Simulation summary

Task: estimate the DFT (r2SCAN) result for rhombohedral PdSiF6 [R-3] (remark: without LO-TO splitting).
Answer: top zone-centre optical mode 690 cm-1